Computed values

In-Ga-Zn oxide (amorphous, 3:2:1 metal atomic ratio), hydroxyl's O at interstitial H (charge +1); LAK with a full core hole on r2SCAN geometries (remark: such values missed their lab check; a learned potential made the glass; some sites include a lasting rearrangement of the glass); O K-edge XAS centroid shift std. dev. (1σ, 32 sites): 0.26 eV; change in centroid energy of an atom's O K-edge absorption on introducing the defect, averaged over the 3 sites with a first coordination shell of 1 Ga and 1 Zn: 0.79 eV; averaged shift in the mean absorption energy of the O K edge relative to the same atom without the defect, 4 sites bonded to 2 In: 0.97 eV; change in centroid energy of an atom's O K-edge absorption on introducing the defect, averaged over the 8 sites with a first coordination shell of 2 In and 1 Ga: 0.97 eV; change in centroid energy of an atom's O K-edge absorption on introducing the defect, averaged over the 4 sites with a first coordination shell of 2 In and 1 Zn: 0.83 eV; change in centroid energy of an atom's O K-edge absorption on introducing the defect, averaged over the 5 sites with a first coordination shell of 1 In and 1 Ga: 1.12 eV